First-principles data

crystal & system & functional & remark & result \\
\hline
B$_{2}$H$_{6}$ on NH-terminated θ-TaN(0001), a complete NH layer occupying the next N sites & adsorbed as the whole molecule, 1.12 per square nanometre & rev-vdW-DF2 & not checked against measurements; an idealized termination & adsorbate binding energy E$_{b}$ (more negative = stronger binding) -0.28 eV \\
surface reaction Mo(N(CH$_{3}$)$_{2}$)4(a) → Mo(CH$_{3}$NCH$_{2}$)(N(CH$_{3}$)$_{2}$)3(a) + H(a) on Mo(321) with a preadsorbed CH$_{3}$ density of 5.4 nm⁻² & 1.67 nm² surface supercell & RPBE//rev-vdW-DF2 & the layer rearranges into a higher form than its reference, and a lower one may exist; the search may have missed a lower arrangement of the layer; the reactant is unbound in this method, so this means little & activation barrier relative to the adsorbed reactant 0.63 eV \\